Formula	Symmetry	Theory	Result
Ga7N5P2	I-4m2, tetragonal	r²SCAN	atomic volume 14 Å^3/atom
Mg3Cd2ZnSe6	P-4m2, tetragonal	HSE06	atomic volume 27 Å^3/atom
RuBi2	C2/m, monoclinic	r²SCAN	Debye temperature (elastic) 129.0 K
Mo3Rh	Pm-3n, cubic	LDA	calculated bandgap 0.0 eV
ZrPtPb	F-43m, cubic	r²SCAN	electron effective mass 0.80 mₑ
Cd4Cu3	I4/mmm, tetragonal	optPBE-vdW	electronic density of states near the Fermi level (within about 0.2 eV) 0.276 states/eV per atom
ScRh2PtB	P4/mmm, tetragonal	PET-OMat-S (machine-learned potential)	elastic constant C44 49.39 GPa; Poisson's ratio (Hill) 0.324; polycrystalline P-wave velocity 5.310 km s⁻¹; S-wave velocity of the polycrystalline material 2.707 km s⁻¹; Debye temperature (elastic) 371.8 K
Pb4GeS4Se	R3m, rhombohedral	N12	electron effective mass 0.20 mₑ